DFT results

According to PBE, AlGaPAs in I212121 has a formation energy of -0.5 eV atom⁻¹.